{"formula": "a free-standing (011) film of 8 cation layers cut from polar orthorhombic (Pca21) HfO2", "case": "polar axis c, at -3% biaxial strain, bare", "xc": "r²SCAN+rVV10", "remark": "not checked against measurements; it may have no barrier to the lower form; only metastable", "ECoN in cation layer 7 (numbered from the positive face of the polarization)": 6.4, "ECoN in cation layer 8 (numbered from the positive face of the polarization)": 5.3}
{"formula": "cubic Al3Sc intermetallic", "sg": "Pm-3m", "case": "B bound to the Al vacancy, B uptake from B2H6 with H2 evolution, at a site bordered by 4 Al and 4 Sc, counting the cost of creating the vacancy by moving one Al to its elemental phase", "xc": "r²SCAN+rVV10 on rescaled r²SCAN geometries", "remark": "not checked against measurements", "E_sol (no ZPE) [eV]": 2.34, "E_sol incl. r2SCAN ZPE [eV]": 1.95}
{"formula": "amorphous SiO2 with 4.1 OH per nm²", "case": "reaction O-[C4H12NSi]* + HfCp(OMe)3 → O-Hf(C5H5)(OMe)2* + [C4H12NSi]OMe (HfCp(OMe)3 = (cyclopentadienyl)trimethoxohafnium) at a full inhibitor layer of bis(dimethylamino)dimethylsilane (bound by SiMe2(NMe2)2 + H* → SiC4H12N* + C2H7N; 2.1 per nm²), less one molecule per cell,, 1.45 nm² cell, gas at 10 Pa", "xc": "transition-state theory on r²SCAN+rVV10", "remark": "not checked against measurements; from a constrained structure, not a true saddle; one patch of a glass that a learned potential made; the reference layer relaxed to a lower form; the slab has a lower form; with estimated vibrations", "log10 of net reaction events per site per second at 150 °C, disregarding competing reactions": -13.3, "log10 of net reaction events per site per second at 250 °C, disregarding competing reactions": -11.8, "log10 of net reaction events per site per second at 350 °C, disregarding competing reactions": -10.7}
{"formula": "interstitial O in amorphous In-Ga-Zn oxide (In:Ga:Zn = 1:3:6)", "case": "Fermi level at the conduction band minimum, against ½O2", "xc": "HSE06 hybrid DFT", "remark": "a learned potential made the glass; not checked against measurements, and a related check on crystals missed", "site-to-site standard deviation of the formation energy in charge state 0 [eV]": 0.24, "site-to-site standard deviation of the formation energy in charge state -2 [eV]": 0.32}